Calculated properties

compound; case; functional; remark; result
V_O defect in the interface region of a-SiO2 on a-InGaZnO4; at a depth of 1.3 Å in amorphous InGaZnO4 from interface 1; TASK; "one site in one model; the glass itself may hold the carrier; a lower structure may be missing; the same calculation in HSE06 missed its lab check"; trap energy ET − EV for the +2/0 transition, with respect to the a-InGaZnO4 valence band 2.00 eV
an O vacancy with added H near the interface of amorphous Al2O3 on amorphous InGaZnO4; 1.5 Å into the amorphous InGaZnO4 from interface 1; HISS; "one site in one model; the glass itself may hold the carrier; the passivant doesn't stay bonded at the defect; a nearby site is lower; a lower state of another sort isn't counted; the same calculation in HSE06 missed its lab check"; trap energy ET − EV for the +3/+1 transition, with respect to the a-InGaZnO4 valence band 3.24 eV